Simulation summary

At the PBEsol level, CsCuO$_{2}$ (Cmcm) ((001)-plane biaxial strain: -1.5%) shows a strain energy E$_{s}$ of 2.423 meV per atom and a ⟨σ$_{∥}$⟩ (tension positive) of -1.051 GPa.